Calculations on the initial uptake of RuO4 after the inhibitor iodoethane (100 Pa; a layer with a one-molecule gap in each cell wherever it stays) on bare Ru(0001) versus amorphous SiO2 with 4.1 OH per nm² (precursor at 10 Pa) with transition-state theory on rev-vdW-DF2//r²SCAN+rVV10 (no better than guessing on published processes) (remark: this method missed its lab check on sticking probabilities; first steps on ideal surfaces, not a film's selectivity; one patch of a glass that a learned potential made; the limits are for a further step that takes 1 s or no time; the slab has a lower form; this approach missed its lab check on selectivity; uptake on Ru(0001) may be too high) yield a lower limit of the common logarithm of the Ru(0001)-to-SiO2 uptake-rate ratio at 150 °C of 12.2, a lower limit of the common logarithm of the Ru(0001)-to-SiO2 uptake-rate ratio at 250 °C of 10.7, a lower limit of the common logarithm of the Ru(0001)-to-SiO2 uptake-rate ratio at 350 °C of 9.6, a log10(uptake rate on Ru(0001) / uptake rate on SiO2) at 150 °C, upper limit of 24.7, a log10(uptake rate on Ru(0001) / uptake rate on SiO2) at 250 °C, upper limit of 23.1 and a log10(uptake rate on Ru(0001) / uptake rate on SiO2) at 350 °C, upper limit of 21.9.